First-principles data

Calculations on a Mn2FeAs(110) slab [F-43m, #216] (8.0 Å slab) with DFT (r2SCAN) (remark: doubtful) yield a vacuum work function of 4.39 eV.
With DFT (PBEsol), we obtain for a Ti4CO5(100) slab [C2/m, #12] (12.2 Å slab) an E_surf of 0.74 J m⁻².